Calculated properties

Si dangling bond (backed by two O and one Si) with added H near the interface of SiO2 on Si(111), 1.4 angstroms inside the SiO2 (amorphous) from interface 1
functional: HSE06
remark: one site in one model; a lower structure may be missing; this method missed its lab check
binding energy (positive if bound) relative to interstitial H 9.0 Å into the Si (Fermi level at the VBM of Si): 1.76 eV
binding energy (positive if bound) relative to interstitial H 9.0 Å into the Si (Fermi level at mid-gap of Si): 2.89 eV
binding energy (positive if bound) relative to interstitial H 9.0 Å into the Si (Fermi level at the CBM of Si): 2.89 eV